Crystal; System; Theory; Remark; Result
amorphous SiOCN with 11 at.% H (Si40O40N18C10H14 model); reaction Si-N + NH3 → Si-NH2 + H-N of one molecule with one Si-N bond, at one 1.8 Å bond between the attacked Si (bonded to 1 O, 2 N, 1 C) and the leaving N (bonded to 3 Si, at 111° and 131° to the bond), selected for its low transition state; rev-vdW-DF2 on r2SCAN+rVV10 geometries; "the same calculation in r2SCAN+rVV10 missed its lab check on reaction energies; the glass is a bond-switching model"; energy of reaction from the separated gas molecule and glass, negative when energetically favored -0.40 eV
BH3(ads) → BH2(ads) + H(ads) on Rh(111) at a Cl precoverage of 4.0 nm⁻²; periodic surface cell of 1.01 square nanometres; r2SCAN+rVV10//rev-vdW-DF2; "not checked against measurements; the slab's lower magnetic state isn't used"; ΔrE for separately adsorbed species -0.04 eV
CCC* dissociation into C2* and C* on the Si-terminated Mo5Si3(110) surface; -; r2SCAN+rVV10//rev-vdW-DF2; not checked against measurements; ΔrE for separately adsorbed species 1.36 eV
a-TiO2 (4.1 OH/nm²); reaction O-H* + Ru(chd)(CO)3 → O-Ru(CO)3(chd·H)* (Ru(chd)(CO)3 = tricarbonyl(1,3-cyclohexadiene)ruthenium), 1.46 nm² periodic slab model; rev-vdW-DF2//r2SCAN+rVV10; "not checked against measurements; one patch of a glass that a learned potential made"; E(adsorbed products) − E(separated reactants) -0.82 eV
a-SiO2 (4.1 OH/nm²); "reaction O-H* + WCl5 → O-WCl4* + HCl at a full inhibitor layer of bis(dimethylamino)dimethylsilane (bound by SiMe2(NMe2)2 + H* → SiC4H12N* + C2H7N; 2.1 per nm²), 1.45 nm² periodic slab model"; HSE06-D3(BJ)//r2SCAN+rVV10; "not checked against measurements; one patch of a glass that a learned potential made; the slab has a lower form"; "E(adsorbed products) − E(separated reactants) -0.13 eV; reaction energy from the separated reactants to the separated products 0.17 eV"
surface decomposition of HCHO* to CH2* + O* on the Si termination of TiSi2(111) in the C54 phase; -; optB88-vdW//rev-vdW-DF2; not checked against measurements; ΔrE for separately adsorbed species -1.05 eV
Ti(NH2)Cl4* → Ti(NH2)Cl3* + Cl* on N/Ti-terminated TiN(100); -; optB88-vdW//rev-vdW-DF2; this method puts whole depositions too far uphill; ΔrE for separately adsorbed species -0.75 eV
bare Ru(0001) surface; "reaction MoO2Cl2 → MoO2Cl* + Cl* at a full inhibitor layer of ethanol (bound by EtOH → C2H5O* + ½ H2; 5.7 per nm²), 1.57 nm² periodic slab model"; rev-vdW-DF2//r2SCAN+rVV10; "not checked against measurements; the inhibitors move aside, over an unknown barrier"; E(adsorbed products) − E(separated reactants) -1.60 eV